DFT results

| Crystal | Space group | Theory | Average volume per atom [Å³/atom] |
|---|---|---|---|
| Rb2AlInAs2O | P1 | SevenNet-l3i5 (machine-learned potential) | 28 |
| CuZnAs | P-3m1 | r2SCAN | 17 |
| Pd4Ag2Hg | Immm | r2SCAN | 16 |
| YbPd4Pt | Cmmm | PBEsol | 17 |
| Mo2S2SeTe | Cm | rev-vdW-DF2 | 21 |
| Ge2Sn3SiC6 | P1 | r2SCAN | 14 |
| NbV3O10 | Pm | r²SCAN+D3(BJ) | 13 |
| BeCd3TeSe3 | R3m | HSE06 | 27 |
| MnCu3O4 | Fmmm | SevenNet-l3i5 (machine-learned potential) | 12 |
| Ag9Cu | P2/m | HISS | 17 |
| Al2Ga3N3As2 | C2 | PET-OMat-S+D3(BJ) (machine-learned potential) | 15 |
| LaBiTe | Pnma | PET-OMAD-S (machine-learned potential) | 32 |